First-principles data

At the HSEsol level, the (101) surface of W4Rh5Zn (space group P4/mmm) (8.2 Å film) (remark: doubtful: it includes the strain energy of another functional's geometry) shows a surface energy of 3.3 J/m².
At the DFT-HSE06 level, Mg3Zn2Sn(110) surface (space group P4/mmm, tetragonal) (11.7 Å film) (remark: doubtful: it includes the strain energy of another functional's geometry) shows a surface energy of 0.6 J/m².
According to DFT-r2SCAN, fluorite protactinium dioxide(311) surface (8.1 Å film) has a surface energy of 1.9 J/m².
At the vdW-DF-C09 level, hafnium silicate(110) surface (space group I41/amd, tetragonal) (7.0 Å film) (remark: doubtful: it includes the strain energy of another functional's geometry) shows a surface energy of 1.8 J/m².
At the DFT-PBEsol level, YGe3(110) surface (space group Cmcm, orthorhombic) (11.8 Å film) shows a surface energy of 1.2 J/m².
According to rev-vdW-DF2, CsPdBr3(010) surface (space group C2/m, monoclinic) (5.4 Å film) (remark: doubtful: it includes the strain energy of another functional's geometry) has a surface energy of 0.1 J/m².
At the DFT-HSE06 level, Hf2Zr3Rh3(010) surface (space group Immm, orthorhombic) (11.7 Å film) (remark: doubtful: it includes the strain energy of another functional's geometry) shows a surface energy of 1.4 J/m².
At the EAM (force field) level, Fe5Pt4Pd(101) surface (space group P4/mmm, tetragonal) (10.6 Å film) shows a surface energy of 2.5 J/m².
According to HSE03, the (100) surface of Zr2Co2Au (space group P4/mbm) (6.9 Å film) (remark: doubtful: it includes the strain energy of another functional's geometry) has a surface energy of 2.0 J/m².
At the PET-MAD-S 1.6 (machine-learned potential) level, RuPtP(110) surface (space group F-43m, cubic) (7.8 Å film) shows a surface energy of 1.9 J/m².
At the SevenNet-l3i5 (machine-learned potential) level, the (010) surface of Pd4AuIn (space group C2/m) (5.9 Å film) shows a surface energy of 1.3 J/m².
According to DFT-r2SCAN, Eu2PI(11-20) surface (space group R-3m, rhombohedral) (8.5 Å film) has a surface energy of 0.8 J/m².
According to optB88-vdW, IrRh2(001) surface (space group I41/amd, tetragonal) (5.7 Å film) (remark: doubtful: it includes the strain energy of another functional's geometry) has a surface energy of 3.0 J/m².
At the r²SCAN+SOC level, L21 TiRu2Ge(110) surface (10.6 Å film) shows a surface energy of 2.4 J/m².
At the DFT (LDA) level, Ba2CdAsBi(110) surface (space group Cmc21, orthorhombic) (4.6 Å film) (remark: doubtful: it includes the strain energy of another functional's geometry) shows a surface energy of 0.7 J/m².
According to HISS, TaCo6Si6(10-11) surface (space group P6/mmm, hexagonal) (3.6 Å film) (remark: doubtful: it includes the strain energy of another functional's geometry) has a surface energy of 2.5 J/m².
At the DFT (LDA) level, Sr2CaAg3(10-10) surface (space group P-3m1, trigonal) (9.3 Å film) (remark: doubtful: it includes the strain energy of another functional's geometry) shows a surface energy of 0.9 J/m².
According to SG4, the (100) surface of ScZrS (space group P4/nmm) (3.6 Å film) (remark: doubtful: it includes the strain energy of another functional's geometry) has a surface energy of 1.5 J/m².
At the mBEEF level, NbSe4(100) surface (space group P4/mcc, tetragonal) (11.8 Å film) (remark: doubtful: it includes the strain energy of another functional's geometry) shows a surface energy of 0.1 J/m².
At the DFT-r2SCAN level, the (110) surface of Gd2AgZn (space group P4/mmm) (10.1 Å film) shows a surface energy of 1.0 J/m².
At the DFT (LDA) level, TiNi2Si6(10-10) surface (space group P-3m1, trigonal) (12.8 Å film) (remark: doubtful: it includes the strain energy of another functional's geometry) shows a surface energy of 1.7 J/m².
According to DFT-PBEsol, Tl4InBr5(110) surface (space group I4/m, tetragonal) (7.3 Å film) has a surface energy of 0.1 J/m².
At the r²SCAN+D3(BJ) level, NaCl-type cerium monoxide(001) surface (7.4 Å film) (remark: doubtful: it includes the strain energy of another functional's geometry) shows a surface energy of 1.5 J/m².
At the MS-B86bl level, Rh2NiAl3(110) surface (space group P4/mmm, tetragonal) (8.4 Å film) (remark: doubtful: it includes the strain energy of another functional's geometry) shows a surface energy of 1.9 J/m².